Computed values

r²SCAN+rVV10 predicts that trigonal AlGeSe<sub>3</sub> (space group P-31m, #162) has a bulk modulus B of 36 GPa.
HSE06+D3 predicts that orthorhombic Ag<sub>2</sub>CdSiSe<sub>4</sub> (space group Pmn2<sub>1</sub>, #31) has an E<sub>f</sub> of -0.42 eV atom⁻¹.
HSE06 gives tetragonal Zn<sub>4</sub>TeSe<sub>3</sub> (space group I-42m, #121) a magnetization M of 0.00 μ_B/atom.
harmonic phonons in HSE06 (as a correction to r²SCAN's) gives geikielite (magnesium titanium trioxide) a HSE06 rms displacement of O along one axis at 298 K of 0.07 Å and an O-projected mean phonon frequency ⟨ω⟩ from HSE06 of 460 cm^-1.